Computed values

Crystal & Case & Theory & Remark & Result \\
\hline
single-silanol-terminated (101) surface of α-cristobalite SiO$_2$ with a hydroxyl density of 4.9 nm⁻² & etch step (*NH)SiF(CH3)2 + HF(g) + H2O(g) → *NH2 + H2O(g) + SiF2(CH3)2(g) (HF breaking the last Si-N back bond, with H2O as the proton's relay), 1.63 nm² cell & HSE06-D3(BJ)//r2SCAN+rVV10 with a CCSD(T) cluster correction & not checked against measurements & total adsorption energy of the two co-adsorbed reactants (negative for exothermic adsorption) -1.19 eV; relative energy of the separated products (separated reactants = 0) -0.49 eV; energy of reaction from infinitely separated reactants to surface-bound products prior to desorption -1.41 eV; energy cost of releasing both volatile products from the surface into the gas phase 0.91 eV \\
β-Si3N4(0001) with 6.0 NH2 and 6.0 NH per nm² & etch step (*N)2SiF2 + HF(g) + NH3(g) → (*N)SiF3 + *NH + NH3(g) (HF breaking the Si-N back bond, with NH3 as the proton's relay; once the site has reacted with 1 HF; the site also has a dative bond to *NH2), 1.50 nm² cell & rev-vdW-DF2//r2SCAN+rVV10 & not checked against measurements & total adsorption energy of both molecules before reaction, negative if bound -1.36 eV; ΔE$_r$ from isolated reactants to desorbed products -0.49 eV; energy change from the separated reactants to the products as adsorbed, desorption not included -0.84 eV \\